Computed values

Within r2SCAN+rVV10, the reaction HCl(g) → Cl(surface) + 1/2 H2(g) on clean ZrN(100) surface after uptake of 4.8 Cl atoms/nm² (cell area 0.84 nm²) (remark: not checked against measurements) is found to have a mean reaction energy between zero coverage and this coverage of -2.34 eV. Within ωB97M-V/SMD//B3LYP-D4, the aqueous cleavage of the Si-O bond of Si(OH)3-OAl(OH)3⁻ (a cluster model of a silicate of Al) by water (helped by H3PO4) (3 additional explicit water molecules, 1 M etchant, associative mechanism) (remark: this method missed its lab check; includes the metal's uptake of water; the metal may hold too few waters; forms with a further bridge, which can be much lower, were left out) is found to have a Gibbs free energy of the reactant complex relative to the separated reactants at 25 °C of -15.1 kJ/mol, a free energy of intermediate 2 (an adduct) with respect to the isolated reactants at 25 °C of 41.6 kJ/mol and a ΔG(separated reactants → product complex) at 25 °C of -4.6 kJ/mol. the HfN/o-Hf₀.₅Zr₀.₅O₂/HfN stack in short circuit ((001)-oriented Pca2_1 film, Hf-terminated (111) electrodes) (8 cation planes thick, ordered alloy, rock-salt HfN strained to fit the film, abrupt single-domain model, polarization counted from cubic fluorite, polarized from bottom to top, with one O moved from the film's outermost layer into the electrode at the top interface, one per 79 Å², neutral cell) was studied in r2SCAN+rVV10 (remark: not checked against measurements; the electrode is strained by up to 5.3%; the film became distorted at an interface), where its number of electrons accepted from the defect by the atoms of the bottom electrode itself, from Bader charge analysis equals -0.22, its number of electrons donated by the defect to the top electrode's own atoms (Bader analysis) equals -1.10, its AIM charge of the moved O equals -1.21 e and its depth of the relocated O measured from the electrode's first metal plane into the electrode equals 2.09 Å. Within r2SCAN ΔSCF, an O atom (of a hydroxyl; neighbours Ga at 1.93 Å (which has 4 O), In at 2.33 Å (6 O), In at 2.60 Å (6 O); H at 0.973 Å; 0.97 Å from the defect) at interstitial H (charge +1; as a hydroxyl; nearest metals Ga at 2.4 Å, Zn at 2.7 Å, In at 2.7 Å, Ga at 2.8 Å and In at 3.2 Å) in amorphous In-Ga-Zn-O (In:Ga:Zn = 3:2:1) (remark: a learned potential made the glass; without the cell's charged background, about 0.2 eV higher per unit of positive charge) is found to have an O 1s core-level binding energy shift relative to the O average in the defect-free film of 2.18 eV. One impact of a neutral 5 eV O atom on Si₃N₄ (amorphous, with F and NH, rearranged) (vertical incidence, aimed 0.1 Å from the highest Si, line passing 0.69 Å from an F at z = +0.6 Å and 0.10 Å from an Si at z = −0.8 Å (z up from the top), slab 0 K, depth below the host's top atom, negative above) was studied in r2SCAN molecular dynamics (remark: the total energy wasn't well conserved; one trajectory, not a mean; a learned potential made the glass), where its ΔE_pot at 1.2 fs equals -0.02 eV, its ΔE_pot at 9.3 fs equals 0.06 eV, its ΔE_pot at 17.4 fs equals 1.14 eV, its ΔE_pot at 29.9 fs equals 2.09 eV, its ΔE_pot at 44.9 fs equals 1.60 eV and its ΔE_pot at 56.9 fs equals -0.20 eV. A Zn atom (neighbours O at 2.00, 2.01, 2.02 and 2.16 Å; H at 1.77 Å; nearest metal Zn at 2.92 Å; 1.77 Å from the defect) at interstitial H (charge -1; as H on metal; nearest metals Zn at 1.8 Å, Zn at 1.8 Å, Zn at 2.6 Å, Zn at 2.8 Å and Zn at 2.8 Å) in amorphous Ga-Zn oxide (Ga:Zn = 1:5) was studied in HSE06 ΔSCF on r2SCAN geometries (remark: not checked against measurements; a learned potential made the glass; usually not the lowest form at this charge; without the cell's charged background, about 0.2 eV higher per unit of positive charge), where its Zn 2p core-level binding energy shift relative to the Zn average in the defect-free film equals -0.52 eV. An ordered monolayer of the carboxylic acid C12H24O3 (R-COOH → RCOO* + ½ H2, R = 11-hydroxyundecyl) on bare (111)-oriented silver surface (surface density 3.97 molecules per nm², 2 in each cell) was studied in rev-vdW-DF2 (remark: this kind of calculation missed its lab check; such changes were mostly too negative), where its work function difference (coated minus uncoated) equals -0.51 eV. Within optB88-vdW//rev-vdW-DF2, CH₂CHCH on Si-terminated MnP-type RhSi(011) (cell axes b < a < c) pre-covered with 10.1 Si/nm² (A = 1.58 nm²) (remark: the same calculation in rev-vdW-DF2 missed its lab check on clean surfaces; the search may have missed a lower arrangement of the layer) is found to have a formation energy ΔE_f with respect to gaseous CH₄ and H₂ of 2.07 eV and a change in adsorbate binding energy from the clean surface (positive = weakened, negative = strengthened) of -0.46 eV. Within rev-vdW-DF2//r2SCAN+rVV10, atomic N adsorbed on hydroxylated tetragonal SrTiO3(001), SrO-ended, with 3.3 OH that bridge two Sr and 3.3 lattice OH per nm² (adsorbate density 0.83 nm^-2) (remark: not checked against measurements; the real surface's reconstruction is left out; the surface is metastable, as it has a lower form; a bond of the surface opens) is found to have an energy of adsorption, negative when adsorption is favorable of -2.20 eV and an adsorption energy E_ads, with ½ E(N₂) as the adsorbate reference of 2.96 eV. Within DFT (r2SCAN), barium fluoride (Fm-3m) (CaF2-type, under uniaxial tensile stress along [100]) (remark: past the first instability in r2SCAN) is found to have an energy relative to the unstrained structure at 32.5% tensile strain of 438.1 meV atom⁻¹, an energy relative to the unstrained structure at 35% tensile strain of 506.7 meV atom⁻¹, an energy relative to the unstrained structure at 37.5% tensile strain of 579.2 meV atom⁻¹, an energy relative to the unstrained structure at 40% tensile strain of 655.0 meV atom⁻¹, an energy relative to the unstrained structure at 42.5% tensile strain of 733.8 meV atom⁻¹ and an energy relative to the unstrained structure at 45% tensile strain of 815.1 meV atom⁻¹. Within binary-encounter-Bethe (BEB) theory on Hartree-Fock orbitals with an ωB97M-V threshold, gaseous La(NMe2)3 (name: tris(dimethylamido)lanthanum) (remark: not checked against measurements) is found to have an ionization rate constant K_iz for Maxwellian electrons at T_e = 2 eV of 1.4e-15 m³/s, an ionization rate constant K_iz for Maxwellian electrons at T_e = 3 eV of 8.4e-15 m³/s, an ionization rate constant K_iz for Maxwellian electrons at T_e = 5 eV of 4.5e-14 m³/s and an ionization rate constant K_iz for Maxwellian electrons at T_e = 10 eV of 2.1e-13 m³/s. Zinc substituting for gallium neighboring zinc substituting for gallium in β-gallium oxide (charge-state-specific ground-state geometry) was studied in DD-r2SCAN (remark: not checked against measurements), where its relaxation volume for q = -1, E_F at the VBM equals 6.6 Å3 and its relaxation volume at charge -1, Fermi level at the bottom of the conduction band equals -0.6 Å3.